gas-phase dissociative ionization e⁻ + ZrCl3(StBu) → ZrCl3 + StBu⁺ (rearranged) + 2 e⁻ | r²SCAN-D4//ωB97X-D3(BJ) (remark: not checked against measurements) | 0 K thermochemical limit for the reaction 9.86 eV
F⁻ + IrF2(NH2)⁺ ion-pair channel of gas-phase IrF3(NH2) under electron impact | r²SCAN-D4//ωB97X-D3(BJ) (remark: not checked against measurements) | 0 K thermochemical limit for the reaction 9.44 eV
gas-phase dissociative electron attachment e⁻ + GeMe3(NCO) → GeMe2(NCO)⁻ + CH3 | PBE0-D3(BJ)//ωB97X-D3(BJ) (remark: not checked against measurements) | 0 K thermochemical limit for the reaction 1.36 eV
the gas-phase dissociative electron attachment e⁻ + Pb(OH)4 → Pb(OH)3⁻ + OH | CCSD(T)//ωB97X-D3(BJ) (remark: not checked against measurements) | 0 K thermochemical limit for the reaction -1.15 eV
the gas-phase dissociative ionization e⁻ + HCl → Cl⁺ + H + 2 e⁻ | PBE0-D3(BJ)//ωB97X-D3(BJ) (remark: not checked against measurements) | 0 K thermochemical limit for the reaction 17.28 eV
the gas-phase ion-pair formation e⁻ + SeMe(CF3) → SeMe⁺ + CF3⁻ + e⁻ | r²SCAN-D4//ωB97X-D3(BJ) (remark: not checked against measurements) | 0 K thermochemical limit for the reaction 9.92 eV
the gas-phase dissociative ionization e⁻ + IMe → C4H5N2⁺ (SMILES C[N+]1=[C-][N]C=C1) + CH3 + 2 e⁻, parent molecule: 1,3-dimethylimidazol-2-ylidene | B2GP-PLYP-D3(BJ)//ωB97X-D3(BJ) (remark: this method's mean absolute error is over its lab check's limit) | 0 K thermochemical limit for the reaction 11.72 eV
gas-phase dissociative electron attachment e⁻ + SbH2(tBu) → SbH2 + tBu⁻ | PBE0-D3(BJ)//ωB97X-D3(BJ) (remark: not checked against measurements) | 0 K thermochemical limit for the reaction 2.19 eV
H⁻ + SO2(OH)⁺ ion-pair channel of gas-phase SO(OH)2 under electron impact, parent molecule: sulfurous acid | ωB97M-V//ωB97X-D3(BJ) (remark: not checked against measurements) | 0 K thermochemical limit for the reaction 12.59 eV
polar dissociation of an isolated Ti(SH)4 molecule to Ti(SH)3⁺ and SH⁻ by electron impact | r²SCAN-D4//ωB97X-D3(BJ) (remark: not checked against measurements) | 0 K thermochemical limit for the reaction 8.58 eV
polar dissociation of an isolated ZrH3(SH) molecule to ZrH3⁺ and SH⁻ by electron impact | B2GP-PLYP-D3(BJ)//ωB97X-D3(BJ) (remark: not checked against measurements) | 0 K thermochemical limit for the reaction 9.33 eV
gas-phase ion-pair formation e⁻ + Mn(iPr-amd) → Mn⁺ + iPr-amd⁻ + e⁻, iPr-amd: N,N'-diisopropylacetamidinato | r²SCAN-D4//ωB97X-D3(BJ) (remark: not checked against measurements) | 0 K thermochemical limit for the reaction 8.32 eV
gas-phase dissociative ionization e⁻ + GaMe(Me-amd) → GaMe + Me-amd⁺ (rearranged) + 2 e⁻, Me-amd: N,N'-dimethylacetamidinato | ωB97M-V//ωB97X-D3(BJ) (remark: not checked against measurements) | 0 K thermochemical limit for the reaction 10.37 eV
gas-phase dissociative ionization e⁻ + MoO2MeCl → MoO2Cl + CH3⁺ + 2 e⁻ | ωB97M-V//ωB97X-D3(BJ) (remark: not checked against measurements) | 0 K thermochemical limit for the reaction 12.66 eV
the gas-phase dissociative ionization e⁻ + AsBr2 → AsBr + Br⁺ + 2 e⁻ | CCSD(T)//ωB97X-D3(BJ) (remark: not checked against measurements) | 0 K thermochemical limit for the reaction 14.16 eV
gas-phase dissociative attachment (e + Al(O2CH)3 → O2CH⁻ + Al(O2CH)2) | B2GP-PLYP-D3(BJ)//ωB97X-D3(BJ) (remark: not checked against measurements) | 0 K thermochemical limit for the reaction 2.52 eV
the gas-phase dissociative electron attachment e⁻ + MoF3Cl2 → MoF2Cl2⁻ + F | ωB97M-V//ωB97X-D3(BJ) (remark: not checked against measurements) | 0 K thermochemical limit for the reaction 0.90 eV
gas-phase dissociative electron attachment e⁻ + S(OMe)2 → S(OMe) + OCH3⁻ | ωB97M-V//ωB97X-D3(BJ) (remark: not checked against measurements) | 0 K thermochemical limit for the reaction 1.25 eV
dissociative electron attachment to gas-phase CFClBr yielding CFCl⁻ + Br | B2GP-PLYP-D3(BJ)//ωB97X-D3(BJ) (remark: not checked against measurements) | 0 K thermochemical limit for the reaction 0.81 eV
gas-phase dissociative ionization e⁻ + GaCl2(OiPr) → GaCl(OiPr)⁺ + Cl + 2 e⁻ | ωB97M-V//ωB97X-D3(BJ) (remark: not checked against measurements) | 0 K thermochemical limit for the reaction 11.64 eV
reaction Mo(CO)2(NO)(g) + e⁻ → Mo(CO)(NO)(g) + CO⁺(g) + 2e⁻ | PBE0-D3(BJ)//ωB97X-D3(BJ) (remark: not checked against measurements; a ground state's spin is unsure) | 0 K thermochemical limit for the reaction 15.79 eV
I⁻ + CHCl⁺ ion-pair channel of gas-phase CHClI under electron impact | B2GP-PLYP-D3(BJ)//ωB97X-D3(BJ) (remark: not checked against measurements) | 0 K thermochemical limit for the reaction 8.51 eV
SnClI + I⁺ + 2e⁻ channel in the electron ionization of gas-phase SnClI2 | CCSD(T)//ωB97X-D3(BJ) (remark: not checked against measurements) | 0 K thermochemical limit for the reaction 11.09 eV
the gas-phase dissociative ionization e⁻ + MgHCl → MgH⁺ + Cl + 2 e⁻ | PBE0-D3(BJ)//ωB97X-D3(BJ) (remark: not checked against measurements) | 0 K thermochemical limit for the reaction 11.81 eV
gas-phase dissociative ionization e⁻ + SnMeCl3 → SnMeCl2 + Cl⁺ + 2 e⁻ | CCSD(T)//ωB97X-D3(BJ) (remark: not checked against measurements) | 0 K thermochemical limit for the reaction 16.71 eV
gas-phase dissociative ionization e⁻ + OiPr → Me2CO⁺ + H + 2 e⁻, parent molecule: isopropoxyl radical | ωB97M-V//ωB97X-D3(BJ) (remark: not checked against measurements) | 0 K thermochemical limit for the reaction 10.00 eV
the gas-phase dissociative electron attachment e⁻ + HfCl4 → HfCl3⁻ + Cl | CCSD(T)//ωB97X-D3(BJ) (remark: not checked against measurements) | 0 K thermochemical limit for the reaction 3.75 eV
the gas-phase ion-pair formation e⁻ + CoF2(OH) → CoF(OH)⁺ + F⁻ + e⁻ | CCSD(T)//ωB97X-D3(BJ) (remark: not checked against measurements) | 0 K thermochemical limit for the reaction 10.04 eV
the gas-phase dissociative electron attachment e⁻ + Si(NH2)(NMe2) → Si(NMe2)⁻ + NH2 | ωB97M-V//ωB97X-D3(BJ) (remark: not checked against measurements; a ground state's spin is unsure) | 0 K thermochemical limit for the reaction 4.22 eV
ion-pair process e⁻ + RuH2(CO)4 → [RuH2(CO)3]⁻ + [CO]⁺ + e⁻ (gas phase) | PBE0-D3(BJ)//ωB97X-D3(BJ) (remark: not checked against measurements) | 0 K thermochemical limit for the reaction 13.90 eV
SiF(NH2) + F⁺ + 2e⁻ channel in the electron ionization of gas-phase SiF2(NH2) | CCSD(T)//ωB97X-D3(BJ) (remark: not checked against measurements) | 0 K thermochemical limit for the reaction 21.84 eV
Br⁻ + CFI⁺ ion-pair channel of gas-phase CFBrI under electron impact | r²SCAN-D4//ωB97X-D3(BJ) (remark: not checked against measurements) | 0 K thermochemical limit for the reaction 8.07 eV